{"compound": "NiHfBr6", "space_group": "P-31c", "method": "r2SCAN+U+rVV10 shifted to the HSE06 gap", "direct absorption edge (α = 1 μm⁻¹) [eV]": 3.75, "calculated E_onset − E_g [eV]": 0.04, "direct absorption edge (α = 10 μm⁻¹) [eV]": 3.90, "coefficient of direct absorption for 589 nm light [per μm]": 0.00, "ideal solar conversion efficiency of a 0.5 micron thick PV cell without phonon-assisted absorption [%]": 0.4}